InGaZnO4 in a low-density amorphous state at 5.24 g/cm³, In atom (bonded to 5 O; 2.24 Å from the defect) at an O vacancy (charge +2; the missing O was bonded to 1 In, 1 Ga and 1 Zn; nearest metals In at 2.2 Å, Zn at 2.7 Å, Ga at 2.8 Å, Zn at 3.0 Å and Zn at 3.2 Å) / HSE06 on r2SCAN geometries (remark: such values missed their lab check, which had only other elements; a learned potential made the glass) / ¹¹⁵In NMR quadrupolar coupling parameter C_Q 349 MHz